Simulation summary

Y3NbO7 (Cmmm) by WC => atomic volume 13 Å³/atom
IrTaO$_4$ (Cmmm) by PBEsol => density of states N(E) averaged over approximately E$_F$ ± 0.2 eV 0.259 states/eV per atom
NiPt$_2$Co$_6$Fe$_5$ (P4mm), uniaxial [110] strain of +3% by PET-OMat-S (machine-learned potential) => atomic volume 12 Å³/atom
Au5Sb (R32) by LAK => density of states N(E) averaged over approximately E$_F$ ± 0.2 eV 0.259 states/eV per atom